Simulation summary

With LAK ΔSCF on r²SCAN geometries, we obtain for a Ga atom (with a share of the trapped electrons; neighbours O at 1.90, 1.91, 2.07 and 2.12 Å; nearest metal Ga at 2.60 Å; 1.85 Å from the defect) at an O vacancy holding one H (charge -1; as H on metal; the missing O was bonded to 1 In and 2 Ga; nearest metals Ga at 1.8 Å, Ga at 2.0 Å, In at 2.4 Å, Ga at 2.8 Å and In at 3.1 Å) in amorphous In-Ga oxide (In:Ga = 2:1) (remark: not checked against measurements; a learned potential made the glass; it may ionize in a larger cell; metals trap two of the electrons, and in HSE06 such forms are almost never as stable as charge +1; without the cell's charged background, about 0.2 eV higher per unit of positive charge) a Ga 2p core-level shift (CLS) from the mean Ga binding energy in the pristine film of -0.64 eV. Calculations on an isolated Co adatom at a close-packed step edge of Pt(100) with transition-state theory on RPBE with r²SCAN+rVV10's prefactor (remark: the same calculation in r2SCAN+rVV10 missed its lab check on barriers; the prefactor is assumed, and may be tenfold off) yield a per-path rate constant for interlayer exchange down the step at 25 °C of 88 s⁻¹, a per-path rate constant for interlayer exchange down the step at 100 °C of 13000 s⁻¹, a per-path rate constant for interlayer exchange down the step at 250 °C of 3.6e+06 s⁻¹ and a per-path rate constant for interlayer exchange down the step at 400 °C of 8.4e+07 s⁻¹. Calculations on cyclo[C(CHCH₃)CHCHCHCH]* + * → cyclo[C(CHCH₂)CHCHCHCH]* + H* on Ni/Si-terminated NiSi(010), Miller indices referred to axes with b < a < c with r²SCAN+rVV10//rev-vdW-DF2 (remark: the same calculation in rev-vdW-DF2 missed its lab check) yield an energy barrier for the surface reaction from the adsorbed initial state of 1.39 eV and an Ea,app (from the gas-phase reactant) of -2.28 eV. Calculations on a Sc dopant on a Zn site (ScZn) in ZnInGaO₄ (R3m) (ordered approximant, net defect charge +1 e, 1×10²⁶ defects/m³, e-ph scattering omitted) with r²SCAN + T-matrix and Boltzmann transport (remark: this method missed its lab check on dopants that give free carriers; the defect's scattering is probably a little low; the real, disordered material conducts heat much less well) yield an average phonon-defect scattering rate at 0.5 THz of 0.0035 ns⁻¹, an average phonon-defect scattering rate at 1 THz of 0.046 ns⁻¹, an average phonon-defect scattering rate at 1.5 THz of 0.24 ns⁻¹ and an average phonon-defect scattering rate at 2 THz of 0.91 ns⁻¹. Calculations on an O atom (bonded to 3 Ga; 3.33 Å from the defect) at interstitial H (charge +1; as a hydroxyl; nearest metals Zn at 2.3 Å, Ga at 2.4 Å, Zn at 2.8 Å, Ga at 3.0 Å and Ga at 3.1 Å) in amorphous Ga-Zn-O with Ga:Zn = 2:1 with HSE06 on r²SCAN geometries (remark: such values missed their lab check; a learned potential made the glass) yield a ¹⁷O quadrupolar coupling constant C_Q of 5.87 MHz. Calculations on a C atom (bonded to 3 H and N; one of 6 alike) of intact adsorbed HfCp(NMe2)3 on pristine C54 TiSi₂(001) (adsorption density 0.64 nm⁻²) with r²SCAN on r²SCAN+rVV10 geometries (remark: the thin slab distorts; the surface is metastable, as it has a lower form; partly dissociated, with a bond stretched by over 18%; at best metastable, as a reacted form is lower) yield a Bader effective charge of carbon in the ground state of 0.26 e, a change in adsorbate Bader electron population from the ground state to the core-hole state (overestimates electron transfer) of 0.54 and a range (max − min) of C 1s shifts over like atoms in the initial-state approximation of 0.42 eV. Calculations on acid hydrolysis of the Si–C bond in the low-k organosilicate cluster model Si(OH)₃-CH₃ by aqueous H₃O⁺ (extra explicit H2O: 6, etchant: 1 mol/L, mechanism: dissociative) with r²SCAN-D4/SMD//B3LYP-D4 (remark: this method missed its lab check; the change with temperature is unreliable; probably too high, as the hydronium must stay beside the bond) yield a common logarithm of the transition-state theory (TST) rate per bond per second in 1 molar etchant at 80 °C of -11.7 and a common logarithm of the transition-state theory (TST) rate per bond per second in 1 molar etchant at 160 °C of -8.9. With harmonic transition-state theory on rev-vdW-DF2, we obtain for the reaction Co(iPr-amd)2* → Co(iPr-amd)* + iPr-amd* on Si-terminated CoSi2(111) precovered with 2.0 N(CH3)2 per nm² (1.49 nm² cell, iPr-amd: N,N'-diisopropylacetamidinate) (remark: this method missed its lab check on clean surfaces' barriers; a lower path may have been missed; only an estimate, as no saddle converged; may be too fast, as any rise to the separated fragments isn't counted) a log10 k_fwd (s⁻¹) at 200 °C of 3.0, a log10 k_fwd (s⁻¹) at 300 °C of 4.2, a log10 k_fwd (s⁻¹) at 400 °C of 5.1 and a common logarithm of the reaction probability per surface collision from the gas phase at 300 °C, layer blocking not included of -3.9. Calculations on the Si-Si bond oxidation of SiH₃-SiH₃ (silicon cluster model) by HO₂⁻ in aqueous solution (1 mol L⁻¹ etchant, stepwise oxidation mechanism, no extra explicit waters) with ωB97M-V/SMD//B3LYP-D4 (remark: this method missed its lab check; with so few waters the separated reactants lie too high, so the etchant seems too reactive) yield a Gibbs free energy of association of the separated reactants into the reactant complex at 25 °C of 22.8 kJ/mol, a Gibbs free energy of the first transition state (Si-O bond formation) relative to the separated reactants at 25 °C of 30.2 kJ/mol, a ΔG(IM1) vs. separated reactants (bond intact, 25 °C) of -8.6 kJ/mol, a Gibbs energy of the second transition state relative to the separated reactants, Si–O forms and Si–O breaks, 25 °C of 20.2 kJ/mol, a Gibbs free energy change from the separated reactants to the second intermediate, an adduct, at 25 °C of -9.1 kJ/mol and a Gibbs energy of the third transition state relative to the separated reactants (Si-O forms, Si-Si breaks and O-O breaks, 25 °C) of 17.2 kJ/mol. Calculations on the 102 O atoms in amorphous Ga-Zn-O with Ga:Zn = 5:1 (undefected host, quenched structure no. 3) with r²SCAN (remark: such values missed their lab check; a learned potential made the glass) yield a ¹⁷O C_Q magnitude averaged over all sites of 4.89 MHz, a mean absolute ¹⁷O quadrupolar coupling constant C_Q over the 3 sites coordinated by 2 metal atoms of 5.09 MHz, a mean absolute ¹⁷O quadrupolar coupling constant C_Q over the 84 sites coordinated by 3 metal atoms of 5.20 MHz and a mean absolute ¹⁷O quadrupolar coupling constant C_Q over the 15 sites coordinated by 4 metal atoms of 3.10 MHz. With r²SCAN+rVV10//rev-vdW-DF2, we obtain for the reaction Ru(dmpd)2* → Ru(CH3C(CH)CHC(CH2)CH3)(dmpd)* + H* on Ru(0001) precovered with 0.6 dmpd per nm² (1.59 nm² cell, dmpd: 2,4-dimethylpentadienyl) (remark: the same calculation in rev-vdW-DF2 missed its lab check on clean surfaces' barriers) an energy barrier for the surface reaction from the adsorbed initial state of 0.21 eV and a change in apparent activation energy relative to the clean surface, both measured from the gas phase of 0.21 eV. Calculations on the reaction 7 Al(CH3CH(CH2)CH3)3(g) + 2 Ni(CH2CHCH2)2(g) → Ni2Al3(s) + 4 Al(CH3CH(CH2)CH3)2(CH2CHCH2)(g) + 13 CH3C(CH2)CH3(g) + 13/2 H2(g) with ωB97M(2) with measured sublimation enthalpies and rev-vdW-DF2's formation energy of the solid (remark: the same calculation in ωB97M-V missed its lab check) yield a change in enthalpy on reaction, ΔH, at 298 K of 6.66 eV. Calculations on a shorted capacitor of tetragonal (P4mm) BaTiO₃ (001) on SrO-ended SrRuO₃(001) and under SrO-ended SrMoO₃(001) (17 cation planes thick, ending in TiO2, cubic perovskite SrRuO3 and cubic perovskite SrMoO3 strained to fit the film, abrupt single-domain model, polarized away from the top interface, reached by spontaneous reversal from the opposite polarity) with TASK on r²SCAN+rVV10 geometries (remark: the same calculation in HSE06 missed its lab check; sensitive to the k-mesh; sensitive to spin; a band edge is near the Fermi level in r2SCAN+rVV10, so carriers may spill into the film) yield a Φn (P pointing away from the interface) of 0.51 eV, a φBn at the interface where P points from the film into the electrode of 0.29 eV, a hole Schottky barrier height with polarization pointing away from the interface of 2.11 eV and a hole barrier Φh at the interface with positive bound polarization charge of 2.33 eV. With r²SCAN+rVV10, we obtain for a C atom (in C2H5OZn; bonded to 3 H and C) of the adsorbed product of the step O-ZnEt* + H2O2 → O-Zn(OEt)* + H2O (earlier: ZnEt2 binds at O-H and loses Et as C2H6) on hydroxylated wurtzite ZnO(0001), with 5.6 bridging OH per nm² (coverage 0.92 per nm²) (remark: the slab has an unscreened polarization field; the product may have lower forms) a C–H bond length of 1.09 Å, a d_C-C of 1.51 Å and a height h above the top non-H atom of the adsorbate-free slab of 2.9 Å. With BEEF-vdW on rescaled rev-vdW-DF2 geometries, we obtain for Pd at one Ti site 2.2 Å deep in the TiN(100) slab (remark: the same calculation in rev-vdW-DF2 missed its lab check on pure metals; run without spin, though it may be magnetic) an E_sub (Pd replacing Ti, solid Pd and Ti as references) of 5.38 eV and a ΔE_seg (this site minus the equivalent site at 4.2 Å depth) of -0.67 eV. Calculations on the Cu–C complex (Cuᵢ–C_Si) in α-quartz SiO₂ (charge 0, C1 symmetry, local vibrational mode: the 3rd highest of 3, in a phonon gap) with r²SCAN yield a kinetic energy distribution (KED) fraction for the C atom in the defect of 0.32, a squared amplitude of the normalised mass-weighted eigenvector on one O atom at a distance of 1.29 Å from the defect C of 0.26, a squared amplitude of the normalised mass-weighted eigenvector on one O atom at a distance of 1.28 Å from the defect C of 0.26, a modal KE fraction (nearby Si, higher value of 2) of 0.06, a fractional contribution of a nearby silicon atom to the kinetic energy of the mode (lesser of 2 such contributions) of 0.06 and an angle between the c axis and the displacement of the defect C atom of 89 °.